DFT results

With r²SCAN+SOC, we obtain for AuPdSrSi2 (I-4m2) (+1.2% uniaxial strain parallel to [110]) a near-Fermi-level density of states (DOS, window half-width ≈ 0.2 eV) of 0.412 states/eV per atom, a total energy per atom referenced to zero strain of 0.693 meV atom⁻¹ and a uniaxial stress (+ tensile, − compressive) of 0.988 GPa.
Calculations on Cu3Au-type Ir3Ta (under 8 GPa) with DFT (PBEsol) yield a near-Fermi-level density of states (DOS, window half-width ≈ 0.2 eV) of 0.349 states/eV per atom and a mean magnitude of the group velocity on the Fermi surface of 6.296 10⁵ m/s.
With DFT (PBEsol), we obtain for Au4MnHf (P4/mmm) (under 8 GPa) a near-Fermi-level density of states (DOS, window half-width ≈ 0.2 eV) of 0.430 states/eV per atom, a spin polarization P close to the Fermi level of 15.44 % and a largest on-site spin moment of 3.900 μB.
With r²SCAN+rVV10, we obtain for Co2PdAl3 (P4/mmm) a near-Fermi-level density of states (DOS, window half-width ≈ 0.2 eV) of 0.298 states/eV per atom.
With DFT (PBEsol), we obtain for LuPd2Sn (Fm-3m) (on the lattice of ScPd2Sn) a near-Fermi-level density of states (DOS, window half-width ≈ 0.2 eV) of 0.424 states/eV per atom, a mean magnitude of the group velocity on the Fermi surface of 5.635 10⁵ m/s, a direction-averaged Drude plasma frequency of 4.683 eV and a mean ρ_0 × λ over crystal directions of 13.92 10⁻¹⁶ Ω m².
With HISS, we obtain for RhIrW2 (Cmmm) a near-Fermi-level density of states (DOS, window half-width ≈ 0.2 eV) of 0.348 states/eV per atom.
Calculations on TaAlCu4 (F-43m) with DFT (PBEsol) yield a near-Fermi-level density of states (DOS, window half-width ≈ 0.2 eV) of 0.882 states/eV per atom.
With WC, we obtain for La2Ru4ZnSn3 (P-4m2) a near-Fermi-level density of states (DOS, window half-width ≈ 0.2 eV) of 0.488 states/eV per atom.
With DFT-LDA, we obtain for FeMnB2 (Amm2) (biaxially strained by +4.5% in the (001) plane) a near-Fermi-level density of states (DOS, window half-width ≈ 0.2 eV) of 0.670 states/eV per atom, a mean magnitude of the group velocity on the Fermi surface of 2.590 10⁵ m/s, a spin polarization P close to the Fermi level of -32.43 %, a largest on-site spin moment of 1.826 μB, a total energy per atom referenced to zero strain of 53.04 meV atom⁻¹ and a mean biaxial stress (tension positive) of 23.09 GPa.
With HSEsol, we obtain for SrSi (Pnma) a near-Fermi-level density of states (DOS, window half-width ≈ 0.2 eV) of 0.233 states/eV per atom.
With DFT (PBEsol), we obtain for Ti2Se (P6_3/mmc) (biaxially strained by -3.6% in the (0001) plane) a near-Fermi-level density of states (DOS, window half-width ≈ 0.2 eV) of 0.503 states/eV per atom, a total energy per atom referenced to zero strain of 29.88 meV atom⁻¹ and a mean biaxial stress (tension positive) of -8.464 GPa.
Calculations on PdSb2 (Pnnm) (-1.2% uniaxial strain parallel to [010]) with r2SCAN meta-GGA yield a near-Fermi-level density of states (DOS, window half-width ≈ 0.2 eV) of 0.352 states/eV per atom, a total energy per atom referenced to zero strain of 1.419 meV atom⁻¹ and a uniaxial stress (+ tensile, − compressive) of -1.753 GPa.
With WC, we obtain for VC (Cmcm) (at the lattice parameters of VB) a near-Fermi-level density of states (DOS, window half-width ≈ 0.2 eV) of 0.770 states/eV per atom and a mean magnitude of the group velocity on the Fermi surface of 3.675 10⁵ m/s.
With r²SCAN+rVV10, we obtain for InAg5 (P-62m) a near-Fermi-level density of states (DOS, window half-width ≈ 0.2 eV) of 0.261 states/eV per atom.
Calculations on AlRuBiLaO6 (R3) (under 3 GPa) with DFT (PBEsol) yield a near-Fermi-level density of states (DOS, window half-width ≈ 0.2 eV) of 0.438 states/eV per atom, a spin polarization P close to the Fermi level of -82.98 % and a largest on-site spin moment of 0.603 μB.
Calculations on TiHfSb (I4/mmm) (on the lattice of TiTaSb) with r2SCAN meta-GGA yield a near-Fermi-level density of states (DOS, window half-width ≈ 0.2 eV) of 0.882 states/eV per atom.
Calculations on Cu3Si2 (R-3m) with r²SCAN+SOC yield a near-Fermi-level density of states (DOS, window half-width ≈ 0.2 eV) of 0.250 states/eV per atom.
Calculations on Al6NbZr (C2/m) with r2SCAN meta-GGA yield a near-Fermi-level density of states (DOS, window half-width ≈ 0.2 eV) of 0.271 states/eV per atom.
With rev-vdW-DF2, we obtain for YB (R-3m) a near-Fermi-level density of states (DOS, window half-width ≈ 0.2 eV) of 0.811 states/eV per atom and a mean magnitude of the group velocity on the Fermi surface of 3.176 10⁵ m/s.
Calculations on BaIn2Ga2 (I4/mmm) (+3.6% biaxial strain in the (110) plane) with PBEsol+SOC yield a near-Fermi-level density of states (DOS, window half-width ≈ 0.2 eV) of 0.324 states/eV per atom.
Calculations on Cu4AgLi5 (Cmmm) (-2.25% uniaxial strain parallel to [100]) with HSE06 hybrid DFT yield a near-Fermi-level density of states (DOS, window half-width ≈ 0.2 eV) of 0.259 states/eV per atom and a uniaxial stress (+ tensile, − compressive) of -1.586 GPa.
With DFT (PBEsol), we obtain for La2AsTe (R-3m) (biaxially strained by +0.5% in the (11-20) plane) a near-Fermi-level density of states (DOS, window half-width ≈ 0.2 eV) of 0.442 states/eV per atom, a mean magnitude of the group velocity on the Fermi surface of 5.394 10⁵ m/s, a total energy per atom referenced to zero strain of 0.565 meV atom⁻¹ and a mean biaxial stress (tension positive) of 0.589 GPa.
Calculations on OsLaSi3 (I4mm) (biaxially strained by -3% in the (001) plane) with WC yield a near-Fermi-level density of states (DOS, window half-width ≈ 0.2 eV) of 0.380 states/eV per atom.
With r2SCAN meta-GGA, we obtain for NiHfSi2 (P4/nmm) a near-Fermi-level density of states (DOS, window half-width ≈ 0.2 eV) of 0.555 states/eV per atom.